Computed values

Pt-Pd-Al compound Pt8PdAl2 in P-1, neutral platinum vacancy (site 4 of 4), vs. pure elements, 33 atoms/cell | SOGGA (remark: doubtful: it includes the strain energy of another functional's geometry) | defect formation energy: 1.84 eV
Co-Ni compound Co8Ni3 in C2/m | r2SCAN+rVV10 (remark: doubtful: it includes the strain energy of another functional's geometry) | energy of formation: -0.02 eV/atom
zirconium iridium platinum silicide Zr2Ir3PtSi4 in P-4m2 | DFT (r2SCAN) | density of states within about 0.4 eV of the Fermi level: 0.356 states/eV per atom
CoCl3 in R-3, sheet, 2 layers | r2SCAN+rVV10 | electron affinity: 5.42 eV
Ga2GeBi in I-42d, (1 1 0) slab, slab thickness = 4.2 Å | r2SCAN+SOC | density of states within about 0.2 eV of the Fermi level: 0.219 states/eV per atom
Ru-Ir-Cu-Al compound RuIrCu2Al8 in C222 | HISS | density of states within about 0.4 eV of the Fermi level: 0.299 states/eV per atom
titanium aluminum tin carbide Ti6AlSnC2 in Fm-3m | DFT (PBEsol) | volume: 14.5 Å³/atom
Ru-Pt-Ga compound Ru2PtGa3, (010) thin film, slab thickness ca. 13 Å, Miller indices {110} referred to the underlying cubic lattice | hybrid DFT (HSE06) | calculated band gap: 0.00 eV